SrMg3Zn2 (C2/m); r²SCAN; interband ε_2 at 0.5 eV: 107; interband ε_2 at 0.75 eV: 53; interband ε_2 at 1 eV: 33; interband ε_2 at 1.25 eV: 24; interband ε_2 at 1.5 eV: 19; interband ε_2 at 2 eV: 14